Calculated properties

Crystal & System & Functional & Remark & Result \\
\hline
fluorinated TiO2(anatase)(001), 4.7 nm⁻² terminal F & etch step HBr(g) → Br (on 1 Ti) + H (on 1 O), with the surface's Ti-F formed (HBr splitting its H-Br bond, starting over Ti and O), 1.28 nm² surface cell & r²SCAN+rVV10 & - & ZPE contribution to the adsorption energy of the unreacted adsorbed state 0.03 eV; zero-point contribution to the reaction energy, referenced to the separated reactants and taken to the product 0.12 eV \\
α-cristobalite SiO2(101) with 4.9 single silanols per nm² & reaction O-Y(MeCp)2* + H2O → O-Y(MeCp)(OH)* + MeCpH (co-reactant's ligand exchange; following O-H* + Y(MeCp)3 → O-Y(MeCp)2* + MeCpH; the grafted Y is bonded to one O and one OH of the surface), 1.63 nm² cell & r²SCAN+rVV10 & includes a rearrangement of the surface & vibrational zero-point contribution to the adsorption energy ΔE_ads in the pre-reaction complex 0.09 eV \\